transition-state theory on rev-vdW-DF2//r²SCAN+rVV10 predicts that the reaction [CH3O3S]* + Mo(CO)6 → [CH3O3S]Mo(CO)5* + CO at a full inhibitor layer of methanesulfonic acid (bound by MeSO3H + OH* → CH3SO3* + H2O; 3.4 per nm²) on amorphous SiO2 with 4.1 OH/nm² (at a gas pressure of 10 Pa, in a 1.45 nm² simulation cell) (remark: not checked against measurements; one patch of a glass that a learned potential made; the slab has a lower form; with estimated vibrations) has a Arrhenius activation energy of the reaction from the adsorbed state (250 °C) of 1.53 eV, a log10 of the rate constant of the reaction from the adsorbed state in s⁻¹ (250 °C) of -1.8, a log10 of the reverse rate constant in s⁻¹ (250 °C) of 8.3, a Arrhenius activation energy of desorption of the gaseous product (250 °C) of 0.09 eV, a log10 of the rate constant of desorption of the gaseous product in s⁻¹ (250 °C) of 12.7 and a log10 of the reaction probability per collision (250 °C) of -14.6.

transition-state theory on optB88-vdW//r²SCAN+rVV10 gives the reaction N-H* + Mo(NtBu)2(NMe2)2 → N-Mo(NtBu)2(NMe2)* + HNMe2 (Mo(NtBu)2(NMe2)2 = bis(tert-butylimido)bis(dimethylamido)molybdenum) at a full inhibitor layer of butanal (bound by butanal → C4H8O*; 0.9 per nm²) on amorphous Si3N4 with 4.3 NH2 and 4.3 NH per nm² (1.16 nm² cell, gas at 10 Pa) (remark: not checked against measurements; crowded by its periodic images; its edge-sharing tetrahedra may be unusually reactive; one patch of a glass that a learned potential made; the slab has a lower form; with estimated vibrations) a Arrhenius activation energy of the reaction from the adsorbed state (250 °C) of 0.83 eV and a log10 of the rate constant of the reaction from the adsorbed state in s⁻¹ (250 °C) of 3.4.